Calculated properties

C6H18O8P2Zn in C2/c, electrons by HSE06+SOC → Seebeck coefficient α for a doping density of 1e+18/cm³ at 900 K -655 uV/K, Seebeck coefficient α for a doping density of 1e+19/cm³ at 900 K -457 uV/K, Seebeck coefficient α for a doping density of 1e+20/cm³ at 900 K -259 uV/K, Seebeck coefficient α for a doping density of 1e+21/cm³ at 900 K -66 uV/K
monoclinic PtMgLa2O6 in P21/c, n-type carriers by HSE06+SOC → Seebeck coefficient α for a doping density of 1e+18/cm³ at 900 K -777 uV/K, Seebeck coefficient α for a doping density of 1e+19/cm³ at 900 K -578 uV/K, Seebeck coefficient α for a doping density of 1e+20/cm³ at 900 K -380 uV/K, Seebeck coefficient α for a doping density of 1e+21/cm³ at 900 K -186 uV/K
monoclinic SiPO5H in C2/c, n-type carriers by HSE06+SOC → Seebeck coefficient α for a doping density of 1e+18/cm³ at 900 K -543 uV/K, Seebeck coefficient α for a doping density of 1e+19/cm³ at 900 K -346 uV/K, Seebeck coefficient α for a doping density of 1e+20/cm³ at 900 K -162 uV/K
hexagonal AlSe in P63/mmc, n-type carriers by r²SCAN+SOC → Seebeck coefficient α for a doping density of 1e+18/cm³ at 900 K -678 uV/K, Seebeck coefficient α for a doping density of 1e+19/cm³ at 900 K -480 uV/K, Seebeck coefficient α for a doping density of 1e+20/cm³ at 900 K -286 uV/K, Seebeck coefficient α for a doping density of 1e+21/cm³ at 900 K -115 uV/K
tetragonal ordered SrSe0.25S0.75 in P4/mmm, free holes by HSE06+SOC → Seebeck coefficient α for a doping density of 1e+18/cm³ at 900 K 645 uV/K, Seebeck coefficient α for a doping density of 1e+19/cm³ at 900 K 448 uV/K, Seebeck coefficient α for a doping density of 1e+20/cm³ at 900 K 258 uV/K, Seebeck coefficient α for a doping density of 1e+21/cm³ at 900 K 120 uV/K
Ba2PdH4 in Pnma, holes by r²SCAN+SOC → Seebeck coefficient α for a doping density of 1e+18/cm³ at 900 K 780 uV/K, Seebeck coefficient α for a doping density of 1e+19/cm³ at 900 K 582 uV/K, Seebeck coefficient α for a doping density of 1e+20/cm³ at 900 K 384 uV/K, Seebeck coefficient α for a doping density of 1e+21/cm³ at 900 K 190 uV/K
rhombohedral Tl2O in R-3m, free holes by r²SCAN+SOC (remark: The undoped crystal's own electrons and holes change the coefficient by 10 μV/K or more up to 10¹⁸ per cm³ at 600 K and up to 10¹⁹ at 900 K, and the second set's often at heavier doping and lower temperature too. Those values, of which some even have their sign reversed, hang on the gap, and on giving electrons and holes the same relaxation time. r2SCAN usually makes a gap too narrow. HSE06 gives these bands a gap of 0.89 eV) → Seebeck coefficient α for a doping density of 1e+18/cm³ at 900 K -99 uV/K, Seebeck coefficient α for a doping density of 1e+19/cm³ at 900 K 368 uV/K, Seebeck coefficient α for a doping density of 1e+20/cm³ at 900 K 375 uV/K, Seebeck coefficient α for a doping density of 1e+21/cm³ at 900 K 186 uV/K
benitoite-type MgKP3O9, n-type carriers by r²SCAN+SOC → Seebeck coefficient α for a doping density of 1e+18/cm³ at 900 K -555 uV/K, Seebeck coefficient α for a doping density of 1e+19/cm³ at 900 K -358 uV/K, Seebeck coefficient α for a doping density of 1e+20/cm³ at 900 K -174 uV/K